First-principles data

1. chalcopyrite AlCuTe2: r2SCAN hole mass (harmonic mean over directions) 0.325 m_e
2. ordered Ba0.5Sr0.5At2 (P-3m1), SL with (m, n) = (1, 1): rev-vdW-DF2 hole mass (harmonic mean over directions) 0.551 m_e
3. BrClILa (Pm), SL with (m, n) = (3, 3): SCAN+rVV10 hole mass (harmonic mean over directions) 1.336 m_e
4. SrCaGe2O6 (P4/mmm), 1 + 1 superlattice: PBEsol (remark: doubtful) hole mass (harmonic mean over directions) 0.909 m_e
5. Al2BeTe4 (I-4): r2SCAN hole mass (harmonic mean over directions) 0.364 m_e
6. AsCsPb (R3m): r2SCAN hole mass (harmonic mean over directions) 0.400 m_e
7. AgAuBa4F2O4 (C2/m): HISS+SOC (remark: doubtful) hole mass (harmonic mean over directions) 6.313 m_e
8. ordered Ba0.75Sr0.25CaSn0.5Si0.5 (Pm), SL with (m, n) = (1, 1): r2SCAN (remark: doubtful) hole mass (harmonic mean over directions) 0.903 m_e